Q: What does transition-state theory on HSE06-D3(BJ)//r2SCAN+rVV10 give for the etch step ClF(g) → Cl (on the site's own Si) + F (on the site's own Si), with the surface's Si-Si (the named bond) and Si-F parted, and Si-F formed (the first reaction of ClF near the Si-Si back bond of (*Si)3SiF) on Si(111), with one F on each top Si atom (1.15 nm² cell) (remark: r2SCAN+rVV10 missed its lab check on barriers; another bond may react more easily)?
A: The lg(r/s⁻¹) per free surface site at 25 °C, starting from the gas at a pressure of 1 Torr is -10.4, the lg(r/s⁻¹) per free surface site at 250 °C, starting from the gas at a pressure of 1 Torr is -4.6 and the lg(r/s⁻¹) per free surface site at 600 °C, starting from the gas at a pressure of 1 Torr is -1.3.

Q: What does HSE06 on r2SCAN geometries give for an O atom (bonded to 2 Ga and 1 Zn; 3.27 Å from the defect) at an O vacancy (charge +2; the missing O was bonded to 3 Ga; nearest metals Ga at 2.2 Å, Ga at 2.4 Å, Ga at 2.5 Å, Ga at 2.5 Å and Ga at 2.8 Å) in a-GaZnO (Ga:Zn = 5:1) (remark: such values missed their lab check; a learned potential made the glass; includes a lasting rearrangement of the glass)?
A: The NQCC C_Q for ¹⁷O is 6.03 MHz.

Q: What does r2SCAN on r2SCAN+rVV10 geometries give for a Xe atom (no bond to the surface) of reacted XeF2 (split into Xe (with no bond to the surface), F (on Ga) and F (on As)) on bare GaAs(110) (coverage 0.74 per nm²) (remark: other products may be lower)?
A: The initial-state Bader charge of Xe (no core hole) is 0.04 e, the net Bader charge of the core-ionized xenon atom, core-hole charge included is 0.91 e and the change in adsorbate Bader electron population from the ground state to the core-hole state (overestimates electron transfer) is 0.14.

Task: estimate the harmonic transition-state theory on r2SCAN+rVV10//rev-vdW-DF2 result for the reaction Mo(N(CH3)2)4* → Mo(CH3NCH2)(N(CH3)2)3* + H* on Si-terminated tetragonal MoSi2(112) precovered with 6.1 Cl per nm² (1.65 nm² surface supercell) (remark: the same calculation in rev-vdW-DF2 missed its lab check on clean surfaces' barriers; the surface itself rearranges; includes a transfer of charge that depends on the cell, and is probably overstated; the layer rearranges into a higher form than its reference, and a lower one may exist; the search may have missed a lower arrangement of the layer; may include a further rebuilding of the surface; may be too fast, as any rise to the separated fragments isn't counted).
Answer: lg(k_fwd/s⁻¹) at 200 °C -4.3, lg(k_fwd/s⁻¹) at 300 °C -2.2 and lg(k_fwd/s⁻¹) at 400 °C -0.8

Q: What does GGA-PBEsol give for Ti on a Si site at the Si-terminated NiSi2(111)/O-terminated α-quartz SiO2(0001) coincidence interface (0.88 nm² of interface per solute atom, surface cell ratio 7:4, relative rotation 19.1°, residual SiO2 strain 2.4% / 2.4%) (remark: not checked against measurements; an idealized interface, with no sites tried inside the SiO2; the partner has distorted)?
A: The impurity segregation energy at the most favourable site with respect to a substitutional lattice site in bulk NiSi2 (negative = exothermic) is -0.40 eV.

Task: estimate the HSE06 on r2SCAN geometries result for a Zn atom (bonded to 5 O; 2.87 Å from the defect) at interstitial H (charge -1; as a hydroxyl; nearest metals Zn at 2.3 Å, Ga at 2.4 Å, Ga at 2.5 Å, Ga at 2.7 Å and Ga at 2.8 Å) in a-GaZnO (Ga:Zn = 2:1) (remark: such values missed their lab check; a learned potential made the glass; metals trap two of the electrons; includes a lasting rearrangement of the glass).
Answer: C_Q(⁶⁷Zn) 13.3 MHz

Task: estimate the optB88-vdW//rev-vdW-DF2 result for Al(CH3)3(ads) → Al(CH3)2(ads) + CH3(ads) on Ru(10-15) at an acac precoverage of 1.8 nm⁻² (1.69 nm² cell, acac: acetylacetonate) (remark: the same calculation in rev-vdW-DF2 missed its lab check on clean surfaces' barriers).
Answer: forward activation barrier from the adsorbed reactant 0.01 eV and transition-state energy relative to the gas-phase reactant -2.57 eV

Q: What does r²SCAN give for vacancy-mediated migration of La in hexagonal tantalum silicide TaSi2 (space group P6_222) (substitutional on the Si site, paired with a Si vacancy, chemical potentials limited by the elemental phases or spontaneous vacancy formation, competing compounds neglected) (remark: this method missed its lab check; diffusion in real samples may be far faster)?
A: The activation energy of diffusion with equilibrium vacancies, Ta-rich is 1.20 eV and the activation energy of diffusion with equilibrium vacancies, Si-rich is 1.89 eV.

Task: estimate the LDA on rescaled PBEsol geometries result for the (243) surface of Co (space group Fm-3m) (unreconstructed, vicinal to (111)) (remark: not checked against measurements).
Answer: surface energy γ 3.10 J m-2
In experiments on Co (Fm-3m), the mean surface energy is 2.282 J/m² (high temperature, near melting point).

Task: estimate the HISS + one-dimensional multiphonon theory with HSE06 coupling result for interstitial Ru in 4H-SiC (space group P6_3mc) (total magnetic moment 1 μB for q = +1 and 0 μB for q = 0, metastable configuration at q = +1) (remark: one charge is never the lowest (negative U); other routes probably dominate; such values missed their lab check badly, and real capture can be far faster).
Answer: direct multiphonon electron capture cross-section at 300 K, charge state +1 1.2e-19 cm²

Q: What does rev-vdW-DF2 give for the reaction Rh(C2H4)2(Cp)* → Rh(cyclo[CCHCHCHCH])(C2H4)2* + H* on Rh(100) (remark: the barrier may be far too high, as the path may not begin at the reactant's lowest pose)?
A: The C-H bond length in the transition state (breaking bond) is 1.54 angstrom, the ν_imag of the transition state (magnitude, slab frozen) is 748 cm-1, the net charge on the adsorbate at the saddle point (Bader partitioning) is -0.43 e and the zero-point vibrational energy correction to the forward reaction barrier is -0.19 eV.

Q: What does RPBE-D3//r2SCAN+rVV10 give for pyridine adsorbed on α-cristobalite SiO2(101) with 4.9 Cl per nm² (non-dissociative adsorption, θ = 0.61 nm⁻²) (remark: not checked against measurements)?
A: The adsorption energy E_ads (negative = exothermic) is -0.33 eV.

Q: What does HISS give for a substitutional Al dopant next to a substitutional S dopant in diamond-cubic Ge (space group Fd-3m) (net spin moment: 1 μB for charge 0, 0 μB for charge -1) (remark: it has rearranged away from the named sites; such values missed their lab check)?
A: The vertical photoionization energy for electron emission from charge state -1 is 0.84 eV and the vertical PL energy, valence band hole captured by the defect at q = -1 is 0.22 eV.

Task: estimate the LAK with a full core hole on r2SCAN geometries result for an O atom (of a hydroxyl; neighbours Ga at 2.02 Å (which has 5 O), In at 2.17 Å (6 O), In at 2.21 Å (6 O); H at 0.994 Å; 0.99 Å from the defect) at interstitial H (charge +1; as a hydroxyl; nearest metals Ga at 2.4 Å, Ga at 2.6 Å, Ga at 2.6 Å, In at 2.6 Å and In at 2.9 Å) in amorphous phase of In-Ga-Zn-O with 3:2:1 cation stoichiometry (1 eV broadening, energies calibrated against the measured ZnO peak) (remark: such values missed their lab check; a learned potential made the glass).
Answer: O K-edge absorption onset at a cross section of 0.25 Mb 533.89 eV, center of gravity of the O K-edge absorption from 528 to 548 eV 540.01 eV, O K-edge NEXAFS peak position (1st of 4) 535.6 eV, O K-edge NEXAFS peak energy (2nd peak out of 4) 537.9 eV, O K-edge absorption peak energy (3rd of 4 peaks) 539.9 eV and position of the 4th of 4 absorption peaks at the O K edge 542.8 eV

Task: estimate the LDA on PBEsol geometries result for rhenium atoms randomly occupying aluminum lattice sites in cubic Al (space group Fm-3m) (2.9 defects per 100 lattice sites).
Answer: g(EF), electronic density of states per atom at the Fermi level 0.39 states/(eV atom)

Q: What does GGA-PBEsol give for the band of the O-H stretch of OH bonded to two Al (2 modes per cell) at the reacting site before the step O-H* + (O)2HfCl2* → (O)3HfCl* + HCl (earlier: HfCl4 binds at O-H and loses Cl as HCl, then the grafted group loses Cl as HCl to another O-H) on (0001)-oriented α-Al2O3 with a hydroxylated surface (15.3 bridging OH sites/nm²) (1.4 nm² supercell) (remark: not checked against measurements)?
A: The integrated IR absorption intensity per cell, polarised along the surface normal is 24 km/mol.

Task: estimate the LDA result for AlGaS2Se in a single α-In2Se3-type layer with bottom-up stacking S, Al, Se, Ga, S (reversed polarity, variable cell, referenced to the polar form with the fourfold metal below) (remark: not checked against measurements).
Answer: relative energy with respect to the polar structure -405.58 meV per 5-atom cell

Q: What does r2SCAN on r2SCAN+rVV10 geometries give for a C atom (bonded to 3 H and O) of intact adsorbed MeOH on bare hexagonal La2O3(0001) (coverage 0.83 per nm²) (remark: at best metastable, as a reacted form is lower)?
A: The initial-state Bader charge of C (no core hole) is 0.53 e.

Q: What does RPBE ΔSCF on r2SCAN+rVV10 geometries give for an O atom (bonded to H and C, and to Ta of the surface) of intact adsorbed acetylacetone (enol) on bare Ta(110) surface (adsorbate coverage of 0.81 per nm²) (remark: its lab check passed, but had no case like this)?
A: The O 1s core-level binding energy relative to EF (calibrated against one experimental peak) is 533.57 eV.

Task: estimate the ωB97X-D3(BJ) result for the gas-phase ligand exchange Ti(CH3CH(CH3)O)4 + SiH2Cl2 → Ti(CH3CH(CH3)O)3Cl + SiH2ClOCH(CH3)2.
Answer: entropy of reaction at 298 K and 1 bar 13.2 J/(mol K) and ZPE correction to ΔH_rxn 2.4 kJ mol⁻¹

Task: estimate the binary-encounter-Bethe (BEB) theory on G0W0 levels//ωB97X-D3(BJ) result for gaseous SnMe2I2 (name: diiododimethyltin) (remark: not checked against measurements).
Answer: electron-impact total ionization cross section (TICS) at 70 eV 21.4 Å², electron-impact total ionization cross section (TICS) at 100 eV 19.7 Å², electron-impact total ionization cross section (TICS) at 200 eV 14.4 Å², electron-impact total ionization cross section (TICS) at 500 eV 7.97 Å² and electron-impact total ionization cross section (TICS) at 1000 eV 4.71 Å²

Q: What does r²SCAN give for interstitial F at the coincidence interface of Al3Sc(111) with N-terminated WC-type TaN(0001) (most stable interstitial site, one solute atom per 0.87 nm², matched at 1:4 surface cells, rotated by 0°, TaN strained by -1.6% and -1.6%) (remark: not checked against measurements; an idealized interface, with no sites tried inside the TaN)?
A: The ΔE for moving the solute from an interstitial site in bulk Al3Sc to the segregation site (negative = downhill) is -1.13 eV.

Task: estimate the r2SCAN+rVV10 result for the band of the O-H stretch of hydrogen-bonded OH bonded to Ga and In (one mode per cell) at the reacting site before the step O-ZrCl3* + H2O → O-ZrCl2(OH)* + HCl (earlier: ZrCl4 binds at O-H and loses Cl as HCl) on amorphous InGaZnO4 with 6.9 OH per nm² (1.2 nm² cell) (remark: such values missed their lab check in r2SCAN+rVV10; one small patch, and a learned potential made the glass; other bonds also changed, which the equation doesn't show).
Answer: ν̃_harm 3370 cm-1 and harmonic wavenumber with deuterium substituted for hydrogen 2458 cm-1

Q: What does r²SCAN give for Ag on the Al site in cubic RhAl intermetallic (space group Pm-3m) (chemical potentials bounded by the elemental phases or spontaneous vacancy formation, competing compounds not considered) (remark: not checked against measurements)?
A: The heat of solution of bulk silver at the Rh-rich limit is 0.31 eV and the heat of solution of bulk silver at the Al-rich limit is 2.09 eV.